## SrPt2CuSi2 (P-3m1, trigonal), lead dopant on a silicon site (Pb_Si), 1 out of 8
MACE-MPA-0 (machine-learned potential) results
substitution energy: 1.3 eV

## YRu4P12 (Im-3), Cl substituting for P, 1 in 24
BEEF-vdW results
remark: doubtful: it includes the strain energy of another functional's geometry
substitution energy: 0.6 eV

## Ba4IrO6 (R-3c, rhombohedral), antimony dopant on an iridium site (Sb_Ir), 1 out of 4
SOGGA11 results
remark: doubtful: it includes the strain energy of another functional's geometry
substitution energy: -3.3 eV

## CdZn2STe2 (Imm2, orthorhombic), chlorine dopant on a sulfur site (Cl_S), 1 out of 5
mBEEF results
remark: doubtful: it includes the strain energy of another functional's geometry
substitution energy: 0.8 eV

## wolframite-type scandium tantalate, aluminum dopant on a tantalum site (Al_Ta), 1 out of 4
r2SCAN+D3(BJ) results
substitution energy: 5.6 eV

## Co5Si3 (P63/mcm, hexagonal), copper dopant on a cobalt site (Cu_Co) (8-fold site), 1 out of 20
HSE results
remark: doubtful: the cells may be in different spin or electronic states, so their differences needn't come from the stated change
substitution energy: 1.4 eV

## Ta3B2 (P4/mbm, tetragonal), zirconium dopant on a tantalum site (Zr_Ta) (12-fold site), 1 out of 24
r²SCAN results
substitution energy: 1.1 eV

## NbIrNiZn (I-4m2), Al substituting for Ni, 1 in 8
r2SCAN+rVV10 results
substitution energy: 0.2 eV

## NbS (P-3m1), Bi substituting for Nb, 1 in 18
DFT-LDA results
remark: doubtful: it includes the strain energy of another functional's geometry
substitution energy: 4.9 eV

## HgSbP (P3m1, trigonal), sulfur dopant on a phosphorus site (S_P), 1 out of 24
BLYP results
remark: doubtful: it includes the strain energy of another functional's geometry
substitution energy: 0.0 eV

## triclinic copper tungstate (P-1, triclinic), calcium dopant on a tungsten site (Ca_W), 1 out of 4
HSE results
remark: not the ground state
substitution energy: 7.4 eV

## chalcopyrite ZnSiAs2 (I-42d), Mn substituting for Zn, 1 in 10
r²SCAN results
substitution energy: 0.2 eV

## HfSn2Se6, scandium dopant on a hafnium site (Sc_Hf) in a sheet, 1 out of 4
GAM results
substitution energy: 0.0 eV

## CsVP2S7 (C2), Ge substituting for P, 1 in 6
r²SCAN results
substitution energy: 0.3 eV

## Ba4SbBiO (I4mm, tetragonal), tellurium dopant on an antimony site (Te_Sb), 1 out of 5
PET-OMat-S (machine-learned potential) results
substitution energy: -0.8 eV

## In2Al3P2As3 (Cm), Sn substituting for Al (next to 1 As and 3 P), 1 in 15
HSE results
remark: doubtful: it includes the strain energy of another functional's geometry
substitution energy: 2.3 eV